Simulation summary

r2SCAN meta-GGA gives Ge replacing Bi (next to 4 Bi and 4 La) in hexagonal LaGaBi2 (#191) (1 of 24 replaced) (remark: doubtful) a substitution energy of 0.82 eV.
DFT-LDA predicts that the orthorhombic Zn2CdS3 (110) surface (#36) (11.7 Å thick) (remark: doubtful: it includes the strain energy of another functional's geometry) has a surface energy of 0.56 J/m².
HLE16 gives In replacing Pb in orthorhombic SrPbHf2O6 (#38) (1 of 4 replaced) a net spin moment of the cell of 1 μB and a largest spin moment on one atom of 0.481 μB.
r2SCAN meta-GGA gives monoclinic MgZnC2N4 (#10) an energy of mixing from MgCN2 and ZnCN2 in the R-3m structure of 0.933 meV/atom.